Computed values

[PET-OMat-S (machine-learned potential)] Mn2Al3Ga3 in Cmm2, orthorhombic: Hill shear modulus = 54.63 GPa, Young's modulus (Voigt–Reuss–Hill average) = 139.6 GPa, E − E(C222 ordering) = 6.031 meV per atom, Poisson's ratio ν_H in the Hill approximation = 0.278, polycrystalline longitudinal sound velocity = 5.552 km/s, polycrystalline shear wave velocity = 3.079 km/s
[MGGAC] Hf3FeRh2 in P4/mmm: average DOS within approximately ±0.2 eV of the Fermi level = 0.701 states/eV per atom, spin polarization near the Fermi level = 3.66 %, max. atomic spin moment m_s = 1.266 μ_B
[HSE12s] C6H9N3Se2 in P21, monoclinic: theoretical smallest direct gap = 1.793 eV, m_h* (harmonic average over directions) = 1.485 mₑ
[r2SCAN+D3(BJ)] C18H10Cl2 in P-1, triclinic, at 1 GPa: m_h* (harmonic average over directions) = 2.756 mₑ
[MACE-MPA-0 (machine-learned potential)] HgCu7 in Fm-3m: polycrystalline longitudinal sound velocity = 4.170 km/s, polycrystalline shear wave velocity = 2.049 km/s, elastic-constant Debye temperature T_D = 289.6 K
[r2SCAN+D3(BJ)] C14H12O8S4 in P-1, triclinic, +3.6% uniaxial strain along [100], other dimensions held (remark: doubtful): m_h* (harmonic average over directions) = 2.341 mₑ
[PBEsol] TiMo2Si3Ge3 in C2, monoclinic, -1.2% uniaxial strain along [010]: mean atomic volume = 14.1 Å³/atom
[PET-OMat-S (machine-learned potential)] Ca2Pd2Sn3Pb in Cm, monoclinic: mean atomic volume = 24.4 Å³/atom
[SevenNet-0 (machine-learned potential)] MgTi2C in R3m, rhombohedral: min. optical phonon freq. at Γ (imag. as negative) = 95.46 cm^-1
[PBEsol] KVCl6 in F-43m, cubic, -1% uniaxial strain along [111]: theoretical band-gap energy = 0.69 eV
[r2SCAN] TaTi6 in I4/mmm: mean atomic volume = 17.3 Å³/atom
[PBEsol] LiLuTe2 in R-3m, rhombohedral: elastic-constant Debye temperature T_D = 207.2 K
[TM] ZrWS3Se in Pm, monoclinic, +4.5% uniaxial strain along [001]: theoretical band-gap energy = 0.00 eV
[PBEsol] FeRh4ZnIn2 in P4/mmm (remark: without LO-TO splitting): highest phonon wavenumber at q = 0 (without LO–TO splitting) = 240 cm^-1
[MACE-MPA-0 (machine-learned potential)] La2Pd2Tl in P4/mbm, tetragonal (remark: without LO-TO splitting): highest phonon wavenumber at q = 0 (without LO–TO splitting) = 119 cm^-1
[r2SCAN] Sc2GeSe4 in C2/m, monoclinic: theoretical band-gap energy = 0.71 eV
[r2SCAN] pyrochlore Y2Mo2O7, +2% biaxial strain in the (001) plane, other dimensions held: theoretical band-gap energy = 0.00 eV
[r2SCAN] stannite Cu2CdSiTe4: mean atomic volume = 28.0 Å³/atom
[rev-vdW-DF2] Cr2PdTe6 in P-31m, trigonal, +0.5% uniaxial strain along [11-20]: mean atomic volume = 25.2 Å³/atom
[HSE06] LiCdSeH in R-3m, on the lattice of LiZnSeH: m_e* = 0.40 mₑ
[DD-r2SCANH] C8H12O4 in P-1, at 6 GPa: theoretical smallest direct gap = 6.802 eV
[MS-B86bl] InTe2 in Pa-3, cubic: average DOS within approximately ±0.4 eV of the Fermi level = 0.486 states/eV per atom
[PBEsol] Mn3Ni5 in Cmmm, -2% uniaxial strain along [010]: longest Ni–neighbour distance in the first coordination sphere = 2.577 Å, average lateral strain = 0.760 %
[r2SCAN] FeNi4 in I4/m, tetragonal: min. optical phonon freq. at Γ (imag. as negative) = 184.1 cm^-1